Computed values

Calculations on lithium carbide (LiC5) (space group Cmmm) (spin-orbit: if heavy) with r2SCAN with the coupling to phonons yield a Sommerfeld constant from r2SCAN with any spin-orbit coupling correction included of 3.20 mJ/(mol K²).